compound & space group & theory & nearest neighbours (U–Ge) [Å] & nearest neighbours (U–U) [Å] \\
\hline
U5Ge4 & P6_3/mcm, hexagonal & DFT-r2SCAN & 2.91 & 3.00 \\